Computed values

## 4H-carborundum, defect pair of a C antisite on the Si site and interstitial H, 4H polytype, charge +1, Cs symmetry, atom: the defect's H, with 1 C as neighbours
r2SCAN results
on-site force constant (stiffest axis, with all other atoms held): 31.4 eV/Å²
on-site force constant (middle axis, with all other atoms held): 2.15 eV/Å²
on-site force constant (softest axis, with all other atoms held): 2.10 eV/Å²
harmonic zero-point energy with H less that with D: 78 meV